Calculated properties

| compound | space group | method | electrical resistivity at 300 K [μΩ cm] |
|---|---|---|---|
| MgPd2Cd | P4/mmm | PBEsol | 3.8 |
| ScPtZn | Cmcm | r²SCAN | 14.6 |